| Compound | Symmetry | System | Functional | Result |
|---|---|---|---|---|
| Sn₂GeSiO₈ | Imm2 | neutral O self-interstitial, pure-element reservoirs, 36-atom supercell | SevenNet-0 (machine-learned potential) | formation energy E_f 1.78 eV |
| Sr₂H₃NO₆ | P-62m | substitutional Si impurity at the N site, 16.7% Si doping | PBEsol | total spin moment per cell 0.998 Bohr magnetons; largest on-site spin moment 0.032 Bohr magnetons |
| AlIn₃Sb₄ | Amm2 | neutral Sb-site vacancy (next to 2 Al and 2 In), pure-element reservoirs, 32-atom supercell | r2SCAN | formation energy E_f 3.05 eV |
| thallium cadmium chloride | Imma | substitutional Hg impurity at the Tl site, 1 in every 6 substituted | r2SCAN+rVV10 | total spin moment per cell 1 Bohr magnetons; largest on-site spin moment 0.470 Bohr magnetons |
| W₄V₅ | I4/mmm | - | MVS | DOS near E_F (about ±0.4 eV) 0.983 states/eV per atom |
| AlPd₃ | I4/mcm | substitutional Ge impurity at the Al site, 1 in every 8 substituted | PBEsol | DOS near E_F (about ±0.4 eV) 0.562 states/eV per atom |
| Ni₃Pd₃Co | Imm2 | - | HISS | theoretical E_gap 0.00 eV |
| SnMn₃ | P6₃/mmc | substitutional Be impurity at the Sn site, 1 in every 6 substituted | HSE06 | DOS near E_F (about ±0.4 eV) 0.479 states/eV per atom; electron spin polarization in an energy window around E_F -55.84 %; total spin moment per cell 76.03 Bohr magnetons; largest on-site spin moment 4.325 Bohr magnetons |
| SnY₂C | P6₃/mmc | - | r2SCAN | a-axis lattice constant 3.639 Å; lattice parameter c 15.70 Å; volumetric mass density 5.691 g cm⁻³; average nearest-neighbor distance 2.702 Å; shortest nearest-neighbor distance 2.492 Å |
| RuZr₃O | Cmcm | - | PBEsol | theoretical E_gap 0.00 eV |
| Sn₂Sr₃O₇ | Cmcm | substitutional Ge impurity at the O site (site 1 of 4), 1 in every 14 substituted | HSE06 | a-axis lattice constant 20.74 Å; lattice parameter b 6.065 Å; lattice parameter c 5.878 Å; average of the 2 shortest interatomic distances from the doping site 2.547 Å; change in average atomic volume 9.001 % |
| W₁₁NbTa₄ | P-4m2 | - | SG4 | DOS near E_F (about ±0.4 eV) 0.466 states/eV per atom |